formula & space group & system & functional & remark & result \\
\hline
formation of Rh(CO)4 and OH from RhH(CO)4 and a free O atom via gas-phase abstraction & - & - & transition-state theory with Eckart tunneling on r2SCAN-D4//ωB97X-D3(BJ) & not checked against measurements; a lower saddle may exist; overstated, as the saddle lies below the reactants & log10 of the rate constant in cm³ molecule⁻¹ s⁻¹ (100 °C, high-pressure limit) -9.7; log10 of the rate constant in cm³ molecule⁻¹ s⁻¹ (200 °C, high-pressure limit) -9.9; log10 of the rate constant in cm³ molecule⁻¹ s⁻¹ (300 °C, high-pressure limit) -10.1; log10 of the rate constant in cm³ molecule⁻¹ s⁻¹ (400 °C, high-pressure limit) -10.2 \\
Ge(100)-(2×1), with one H on each dimer atom & - & C atom (in C4H10AlO; bonded to 3 H and C; one of 2 alike) of the adsorbed product of the step Ge-H* + AlMe2(OiPr) → Ge-AlMe(OiPr)* + CH4, coverage 0.78 per nm² & r2SCAN ΔSCF on r2SCAN+rVV10 geometries & not checked against measurements; the product may have lower forms & core-level C 1s binding-energy shift (relative to C bonded to 3 H and C in gaseous AlMe2(OiPr)) -0.98 eV; initial-state part of the C 1s shift (relative to C bonded to 3 H and C in gaseous AlMe2(OiPr)) 0.21 eV; final-state (screening) part of the C 1s shift (relative to C bonded to 3 H and C in gaseous AlMe2(OiPr)) -1.19 eV \\
InGaZnO4 & P2/m, monoclinic & N_O–Li_Zn pair, cations ordered, O site, first shell of 2 Ga + 2 Zn with mean distance 1.99 Å, m_tot = 1 μB at q = +3 and 2 μB at q = +2, metastable (not lowest-energy) state at q = +2 & r2SCAN & one charge is never the lowest (negative U); such values missed their lab check & relaxation energy (charge +3, from the geometry of charge +2) 1.29 eV; Huang Rhys factor (charge +3, from the geometry of charge +2) 48; effective phonon energy (charge +3, along the +3/+2 configuration coordinate) 23 meV; effective phonon energy (charge +2, along the +3/+2 configuration coordinate) 23 meV \\
CuAl2 & I4/mcm, tetragonal & unsupported (101) film with a thickness of 0.75 nm, made, conduction along [010] at 300 K, slab of 12 atomic layers cleaved to leave Al 0.34 Å above the underlying Cu plane on each face, ordered array of 4.3 F adatoms per nm² on the upper face & RPBE on rescaled r2SCAN geometries & not checked against measurements & ballistic conductance per width (Fermi level shifted by -0.2 eV) 5.93 G₀/nm; ballistic conductance per width (Fermi level shifted by -0.1 eV) 6.00 G₀/nm; ballistic conductance per width (Fermi level shifted by +0.1 eV) 5.98 G₀/nm; ballistic conductance per width (Fermi level shifted by +0.2 eV) 5.73 G₀/nm \\
formation of [Zr(H3SiO4)2(H2O)6]²⁺ from [Zr(H3SiO4)(OH)(H2O)6]²⁺ and H4SiO4 in aqueous solution with release of H2O & - & ligand, in any protonation state: silicate & r2SCAN-D4/SMD//B3LYP-D4 with no outer waters & not checked against measurements, and ωB97M-V/SMD's mean absolute error on binding constants is 9.3 log units & log10 of the equilibrium constant at 25 °C 3.0 \\
amorphous mixed oxide of indium, gallium and zinc in the atomic proportions 1:2:1 & - & Ga atom (bonded to 5 O; to 4 O without the defect; 3.84 Å from the defect) at an O vacancy with one H 3.5 Å away (charge -1; as H on metal; the missing O was bonded to 1 In and 2 Ga; the metals nearest to the vacant site are In at 1.5 Å, Ga at 1.7 Å, In at 2.6 Å, Ga at 2.9 Å and Ga at 3.2 Å) & LAK on r2SCAN geometries & such values missed their lab check; a learned potential made the glass; metals trap two of the electrons, and in HSE06 such forms are almost never as stable as charge +1; the sign means little, as η is near 1 & quadrupole coupling C_Q of ⁷¹Ga -11.5 MHz \\
HfO2 & Pca2_1, orthorhombic & Y_Hf–C_O pair, charge 0, spin 1/2, on the O site with 4 Hf at a mean 2.18 Å, about C1 symmetry, nucleus: Hf with 7 O at 1.99 to 2.26 Å, 4.54 Å from the atom with the most spin & PBEsol on HSE06 geometries & the electron may be partly the host's own & net spin on the atom (in its Voronoi cell) 0.005 electrons \\
α-cristobalite SiO2(101) slab terminated by 4.9 single Si–OH groups per nm² of surface & - & etch step (*CH2)2(*O)SiF + HF(g) + NH3(g) → (*CH2)2SiF2 + *OH + NH3(g) (HF breaking the Si-O back bond, with NH3 as the proton's relay; CH2 in place of two of the site's O neighbours), supercell cross-section 1.63 nm² & transition-state theory on rev-vdW-DF2//r2SCAN+rVV10 & r2SCAN+rVV10 missed its lab check on barriers & log10 of the rate constant of crossing the barrier in s⁻¹ (from the adsorbed state, 25 °C) -19.0; log10 of the rate constant of crossing the barrier in s⁻¹ (from the adsorbed state, 250 °C) -6.4; log10 of the rate constant of crossing the barrier in s⁻¹ (from the adsorbed state, 600 °C) 0.3 \\
Ti(C6H6)/Ti5Si3(0001) with mixed Si/Ti termination & - & - & rev-vdW-DF2 & the program warned about an electronic state & shortest bond from adsorbate Ti to surface Si 2.51 Å; shortest bond from adsorbate Ti to surface Ti 2.59 Å; shortest bond from adsorbate C to surface Ti 2.24 Å; longest Ti-C bond length within the adsorbate 2.67 Å; longest C-C bond length within the adsorbate 1.55 Å \\
intermediate in the gas-phase ligand-exchange reaction Al(C2H5)2F + Zn(C2H5)2 → Al(C2H5)3 + Zn(C2H5)F & - & S = 0, old bonds retained and new bonds formed, not on the reaction path & PBE0-D3(BJ)//ωB97X-D3(BJ) & not checked against measurements & enthalpy at 298 K relative to the separated reactants -66.3 kJ/mol \\
Si0.5Ge0.5(100)-(2×1):H with one H per dimer atom & - & C atom (in C4H9O; bonded to O and 3 C) of reacted tBuOH (split into C4H9O (on Si) and H (on Ge)), coverage 0.82 × 10¹⁴ cm⁻² & PBEsol ΔSCF on r2SCAN+rVV10 geometries & one random arrangement of the alloy; other products may be lower & core-level C 1s binding energy (from the vacuum level of the adsorbate-free surface, calibrated to one measured line) 291.39 eV \\
nitrided SiO2 on Si0.75Ge0.25(110) pseudomorphically strained to Si & - & O atom (bonded to 2 Si at 1.61 to 1.64 Å with an angle of 159°; 3.1 Å from the defect's centre; 0.7 Å into the amorphous SiO2 from the interface) at a Si dangling bond (backed by two Si and one Ge) (charge 0; spin moment 1 μB; 0.7 Å into the Si0.75Ge0.25 from the interface) in a stack & HSE06 & one small model of the interface & intrinsic-atomic-orbital (IAO) charge of O (ground state) -0.90 e \\